When a cadmium-on-silver antisite (CdAg) in wurtz-stannite Ag2CdGeS4 is calculated with r2SCAN with HSE06 band edges (remark: further charges may be stable), the (+1/0) charge transition level above the VBM is 1.73 eV and the (+1/0) charge transition level below the CBM is 0.03 eV.

When the hydrogen interstitial (H_i) in Ca2Pb (#62) is calculated with r2SCAN with HSE06 band edges, the (0/-1) charge transition level above the VBM is 0.01 eV and the (0/-1) charge transition level below the CBM is 0.36 eV.

We ran r2SCAN+rVV10 with HSE06 band edges on S vacancy in Bi2TeS2 (R3m) (site 3a at 0 0 0.83) (remark: further charges may be stable) and found that its (+2/0) charge transition level above the VBM is 0.95 eV and its (+2/0) charge transition level below the CBM is 0.20 eV.

When sulfur incorporated on the oxygen sublattice (SO) in alpha-ZnP2O6 (#15) (on the 8f position with (x, y, z) = (0.12, 0.07, 0.66)) is calculated with HSE06, the (+2/0) charge transition level above the VBM is 1.58 eV and the (+2/0) charge transition level below the CBM is 5.50 eV.